Computed values

[r²SCAN] LiSr4AsSe3 (space group P3m1): volume = 28.6 A^3/atom
[r²SCAN] Mn2SnSb (space group P63/mmc): formation enthalpy = -0.06 eV per atom
[r²SCAN] YbOsPtB2 (space group C2/c): density = 13.03 g/cm3, energy above the convex hull of competing phases = 58 meV atom⁻¹, cohesive energy per atom = 6.27 eV per atom, D(E_F) = 0.43 per eV per atom
[GGA-PBE] CrO2Cl2 (space group Fdd2): density = 1.64 g/cm3, energy above the convex hull of competing phases = -62 meV atom⁻¹, cohesive energy per atom = 3.93 eV per atom
[r²SCAN+rVV10] RbCN (space group Imm2): density = 2.42 g/cm3, energy above the convex hull of competing phases = 133 meV atom⁻¹, cohesive energy per atom = 4.82 eV per atom; vs experimental value: RbCN (cubic, Fm-3m): density = 2.32 g/cm³
[r²SCAN] Sc2AgAl3 (space group P63/mmc): net spin moment = 0.06 μB per atom
[r²SCANh] Ba2CaPoO6 (space group P1): net spin moment = 0.00 μB per atom
[r²SCAN] Ba3Y4O9 (space group R32): K_0 = 110 GPa